When a nearest-neighbor Ga_Si–Ti_Si pair in 4H-silicon carbide (space group P63mc) (4H polytype, charge 0, spin 1/2, on the hexagonal site of Si and the quasi-cubic site of Si, about Cs symmetry, nucleus: Si with 4 C at 1.88 to 1.90 Å, 1.88 Å from the atom with the most spin, mean of 2 alike) is calculated with r²SCAN on HSE06 geometries (remark: probably depends on the cell's size; rough, as it's sensitive to the k-mesh; the isotropic part lacks core polarization), the isotropic ²⁹Si hyperfine coupling a is 14.0 MHz and the axial ²⁹Si hyperfine coupling b (A∥ = a + 2b) is -2.16 MHz. We ran PBEsol on HSE06 geometries on a nearest-neighbor Au_Si–S_Si pair in diamond cubic silicon (charge 0, spin 1/2, about Cs symmetry, nucleus: Si with 4 Si at 2.36 to 2.37 Å, 5.91 Å from the atom with the most spin, mean of 2 alike) (remark: the isotropic part lacks core polarization) and found that its isotropic ²⁹Si hyperfine coupling a is -32.0 MHz and its axial ²⁹Si hyperfine coupling b (A∥ = a + 2b) is -3.84 MHz.